| crystal | space group | system | functional | remark | result |
|---|---|---|---|---|---|
| zinc-blende ZnS | F-43m | - | strained cells' stresses (r2SCAN+rVV10) | - | longitudinal modulus used as AMSET input 129 GPa |
| Mn<sub>3</sub>Ir<sub>5</sub> | Cmmm, No. 65 | - | DFT (r2SCAN) | - | incompressibility 248 GPa |
| SrCdGe | Pnma, No. 62 | - | DFT (r2SCAN) | - | calculated band gap 0.00 eV |
| normal spinel cobalt gallate | - | temperature: 300, mass of: Ga, mass: 52.0 | Boltzmann equation in r2SCAN+U, with Ga's mass set to 52 | without scattering by spins | κ<sub>l</sub>,avg (300 K, BTE, r2SCAN+U, mass of one element modified) 24.74 W m⁻¹ K⁻¹; maximum directional κ<sub>lat</sub> at T = 300 K from the phonon BTE with r²SCAN+U force constants and an artificial mass for one element 24.74 W m⁻¹ K⁻¹; r2SCAN+U BTE phonon thermal conductivity κ<sub>ph</sub> in the direction of poorest heat conduction at 300 K, with one element's atomic mass changed 24.74 W m⁻¹ K⁻¹; κ<sub>L</sub>,max/κ<sub>L</sub>,min at 300 K with the mass of one element modified (r²SCAN+U, BTE) 1.00; average isotopically pure lattice thermal conductivity at 300 K (BTE, r2SCAN+U, atomic mass of one element modified) 24.85 W m⁻¹ K⁻¹; a-axis phonon thermal conductivity κ<sub>ph</sub> at T = 300 K (Boltzmann transport, r2SCAN with Hubbard U, one element's mass artificially changed) 24.74 W m⁻¹ K⁻¹ |
| HfSi<sub>2</sub>O<sub>6</sub> | P4<sub>2</sub>/mnm, No. 136 | temperature: 300, grain: 20 | DFT (r2SCAN) | - | lattice thermal conductivity along [001] at 300 K obtained by solving the BTE with r2SCAN force constants 8.69 W m⁻¹ K⁻¹ |
| Lu<sub>2</sub>MnCo<sub>2</sub> | Immm, No. 71 | - | DFT (r2SCAN) | - | density 9.94 g/cm^3; ΔE vs. competing phases 39 meV atom⁻¹; cohesive energy per atom 4.43 eV per atom; electronic density of states at the Fermi level N(E<sub>F</sub>) 0.59 per eV per atom |
| CsCuScS3 | Cmcm | - | r2SCAN+rVV10 | the magnetic order is undecided | maximum magnetic moment on an individual atom 0.25 μB; magnetisation μ<sub>0M</sub> 0.00 T; magnetic energy difference ΔE = E<sub>other</sub> − E<sub>FM</sub> (lowest-energy other order) -3 meV per magnetic atom |
| Zr<sub>5</sub>Sb<sub>3</sub>O | P6<sub>3</sub>/mcm, No. 193 | - | DFT (r2SCAN) | - | cell volume per atom 19.6 Å^3/atom |
| TlMoF4 | C2/c | - | r2SCAN+U | - | calculated smallest valence-to-conduction band separation at the same k-point 3.69 eV |
| La4As3Se | Cmmm | - | DFT (r2SCAN) | - | calculated band gap 0.00 eV |
| Ti<sub>2</sub>CdC | P6<sub>3</sub>/mmc, No. 194 | - | DFT (r2SCAN) | - | lowest intraband plasma frequency over all polarization directions 1.79 eV; maximum plasma frequency over all directions 4.94 eV; plasma frequency along the a axis 4.94 eV; unscreened plasma frequency along b 4.94 eV; plasma energy along the c direction 1.79 eV; root mean square Fermi velocity 4.77 10⁵ m/s |
| Ca<sub>2</sub>Sn<sub>3</sub>O<sub>8</sub> | C2/m, No. 12 | - | DFT (r2SCAN) | - | density 5.20 g/cm^3; ΔE vs. competing phases 16 meV atom⁻¹; cohesive energy per atom 5.13 eV per atom |
| CaGa<sub>2</sub>Te<sub>4</sub> | I422, No. 97 | - | r2SCAN+rVV10 | - | magnetic moment per atom 0.00 μB/atom |
| LiScVO<sub>4</sub> | Imma, No. 74 | - | Boltzmann equation in r2SCAN | - | off-diagonal share of κ<sub>lat</sub> at 300 K with the r2SCAN meta-GGA 9.23 %; mean relative phonon linewidth at 300 K (r2SCAN) 3.4 % |
| Hf2Co | Fd-3m | (311) surface, no spin | DFT (r2SCAN) | - | surface formation energy 2.12 J m-2 |
| niobium indium carbide MAX phase | - | - | DFT (PBEsol) | - | e-ph-limited resistivity at 300 K, minimised over current direction 17.07 μΩ·cm; maximum-to-minimum directional resistivity ratio 1.83; phonon contribution to the electrical resistivity at 77 K (Ziman formula) 2.31 μΩ·cm; relative temperature coefficient of the electron-phonon resistivity, d(ln ρ)/dT, at 300 K 0.404 % per K; electron mean free time in the Drude model at 300 K 13.7 fs; plasma frequency (PBEsol) 4.22 eV |